We ran PBE on SrAg2Sn2 (space group I4/mmm) and found that its formation energy from the elements is -0.36 eV atom⁻¹.
We ran r2SCAN on Sn2Si3C4Ge (space group P3m1) (remark: doubtful: it includes the strain energy of another functional's geometry) and found that its formation energy from the elements is 0.44 eV atom⁻¹.
In experiments on MgTiO3 (geikielite, rhombohedral, R-3), the formation enthalpy is -1573 kJ/mol (298 K). When MgTiO3 (space group C2/m) is calculated with LDA (remark: doubtful: it includes the strain energy of another functional's geometry), the formation energy from the elements is -3.11 eV atom⁻¹.
We ran PBEsol on Ba2Zr6BCl17 (space group I4/m) and found that its formation energy from the elements is -2.02 eV atom⁻¹.
We ran PBEsol on WIrO4 (space group Cmmm) and found that its formation energy from the elements is -1.43 eV atom⁻¹.
When SnSi4 (space group C2) is calculated with PBEsol, the formation energy from the elements is 0.07 eV atom⁻¹.
When CdZrO3 (space group R32) is calculated with MACE-MPA-0 (machine-learned potential), the formation energy from the elements is -2.54 eV atom⁻¹.
When Y2ScAlGa4N8 (space group C2/m) is calculated with rev-vdW-DF2 (remark: doubtful: it includes the strain energy of another functional's geometry), the formation energy from the elements is -0.90 eV atom⁻¹.
We ran PBE on AuInSn (space group C2/m) and found that its formation energy from the elements is -0.12 eV atom⁻¹.
When BiSbTe3 (space group Cm) is calculated with MACE-MPA-0 (machine-learned potential) (remark: doubtful: it includes the strain energy of another functional's geometry), the formation energy from the elements is -0.21 eV atom⁻¹.
We ran SevenNet-0 (machine-learned potential) on In3GaAlP5 (space group R3m) and found that its formation energy from the elements is -0.32 eV atom⁻¹.
When HfZrW2N4O4 (space group P1) is calculated with LAK (remark: doubtful: it includes the strain energy of another functional's geometry), the formation energy from the elements is -1.94 eV atom⁻¹.
We ran AM05 on B6N3AsP2 (space group P31m) (remark: doubtful: it includes the strain energy of another functional's geometry) and found that its formation energy from the elements is -0.15 eV atom⁻¹.
We ran PBE+D3(BJ) on BeGeAs2 (space group R3m) (remark: doubtful: it includes the strain energy of another functional's geometry) and found that its formation energy from the elements is -0.08 eV atom⁻¹.
When ordered SnS0.5Se1.5 (space group P2_1/m) is calculated with rev-vdW-DF2, the formation energy from the elements is -0.38 eV atom⁻¹.
When Cd4Zn4SeTe7 (space group Pm) is calculated with rSCAN (remark: doubtful: it includes the strain energy of another functional's geometry), the formation energy from the elements is -0.56 eV atom⁻¹.
When a sheet of TaMoSe4 (space group Pmmn) (1 layer) is calculated with LDA (remark: doubtful: it includes the strain energy of another functional's geometry), the formation energy from the elements is -0.71 eV atom⁻¹.
When ordered In0.5Ga0.5P (space group Pmn2_1) is calculated with MACE-MPA-0+D3(BJ) (machine-learned potential), the formation energy from the elements is -0.27 eV atom⁻¹.
We ran PBEsol on AuNiPdSn (space group P3m1) and found that its formation energy from the elements is -0.07 eV atom⁻¹.
We ran PET-OMat-S (machine-learned potential) on Y4InN5 (space group Immm) and found that its formation energy from the elements is -1.37 eV atom⁻¹.
When a sheet of NbWTe3S is calculated with r2SCAN, the formation energy from the elements is -0.45 eV atom⁻¹.
We ran LDA on ordered Cd0.75Zn0.25S (space group P-43m) and found that its formation energy from the elements is -0.80 eV atom⁻¹.
When orthorhombic ZnSiN2 is calculated with r2SCAN (remark: doubtful: it includes the strain energy of another functional's geometry), the formation energy from the elements is -0.96 eV atom⁻¹.
When LuInO3 (space group R-3) is calculated with PBEsol, the formation energy from the elements is -2.61 eV atom⁻¹.
We ran PBE+rVV10L on TiSn3S4Te4 (space group R3m) (remark: doubtful: it includes the strain energy of another functional's geometry) and found that its formation energy from the elements is -0.43 eV atom⁻¹.
We ran MACE-MPA-0+D3(BJ) (machine-learned potential) on SnGeSi2O8 (space group Immm) and found that its formation energy from the elements is -2.31 eV atom⁻¹.
We ran PBEsol on BaSrZr2O6 (space group Imm2) (remark: doubtful) and found that its formation energy from the elements is -3.41 eV atom⁻¹.
We ran revTPSS on Hf4AgZnAl6 (space group C2/m) (remark: doubtful: it includes the strain energy of another functional's geometry) and found that its formation energy from the elements is -0.42 eV atom⁻¹.
When ScNbO4 (space group Pc) is calculated with revPBE (remark: doubtful: it includes the strain energy of another functional's geometry), the formation energy from the elements is -2.88 eV atom⁻¹.
We ran PET-OMAD-S (machine-learned potential) on Au3Cu3In2Sn (space group P3m1) and found that its formation energy from the elements is 0.02 eV atom⁻¹.
When Mg2SnSiN4 (space group I-4) is calculated with LDA (remark: doubtful: it includes the strain energy of another functional's geometry), the formation energy from the elements is -1.01 eV atom⁻¹.
When Zn8Se3STe4 (space group I-4m2) is calculated with PBE+D4, the formation energy from the elements is -0.57 eV atom⁻¹.